Computed values

rVV10 run on SbBiTeSe2 (Cm) (remark: doubtful) finished: electron effective mass = 0.12 electron masses
HSE06 hybrid DFT run on BaCdPt2In (F222, #22) finished: density of states within about 0.4 eV of the Fermi level = 0.406 states/eV per atom, highest zone-centre vibration of the computed cell = 156.8 cm⁻¹
r2SCAN meta-GGA run on TaTiN2 (Cmc21, #36) finished: electron-phonon coupling constant λ = 0.527, electrons' mean free path at 300 K = 3.054 nm
r2SCAN meta-GGA run on chalcopyrite ZnSnP2 (I-42d, #122), at 3 GPa finished: volume = 22 Å³ per atom
HSE06 hybrid DFT run on ScZrV2P2 (I4mm, #107) (remark: without LO-TO splitting) finished: highest zone-center phonon = 385 cm⁻¹
HSE06 hybrid DFT run on chalcopyrite AgInTe2, biaxially strained by -2.4% in the (100) plane, cell otherwise fixed finished: mean distance to the nearest neighbour = 2.763 Å, shortest distance from In to its first shell of neighbours = 2.775 Å, longest distance from In to its first shell of neighbours = 2.776 Å
r2SCAN meta-GGA run on AlGa3S6 (P1) finished: volume = 22 Å³ per atom
HSE06 hybrid DFT run on Zr8In (I4/mmm, #139) (remark: without LO-TO splitting) finished: highest zone-center phonon = 191 cm⁻¹